[r²SCAN] WMoRhAl₅ in P4/mmm: density of states N(E) averaged over approximately EF ± 0.2 eV = 0.678 states/eV per atom, Hill shear modulus = 72.57 GPa, Hill Young's modulus EH = 190.8 GPa, stiffness matrix element C11 = 235.4 GPa, stiffness matrix element C12 = 162.8 GPa, stiffness matrix element C13 = 121.8 GPa
[PW91] hcp Zn, +4.5% biaxial strain in the (11-20) plane: density of states N(E) averaged over approximately EF ± 0.2 eV = 0.237 states/eV per atom, avg. Fermi velocity vF = 12.95 10⁵ m/s, Drude ħω_p (rms average over x, y and z) = 9.090 eV, direction-averaged ρλ = 8.823 10⁻¹⁶ Ω m² [experimental value: unstrained Zn (P63/mmc): plasma energy = 10 eV]